First-principles data

r²SCAN+rVV10 predicts that a (101̄0) slab of V-Cu compound VCu₂ (No. 191) (14.3 Å film) has a work function of 5.2 eV. HSE06 predicts that the (100) surface of UAsS (P4/nmm) (3.8 Å film) (remark: doubtful) has a work function of 5.4 eV. PBEsol gives the (110) surface of Zr2InAl (P4/mmm) (6.5 Å film) a work function of 3.8 eV. HSE06 gives a (112̄0) slab of La-Ir-Ni compound LaIrNi₂ (No. 160) (6.3 Å film) a work function of 3.5 eV.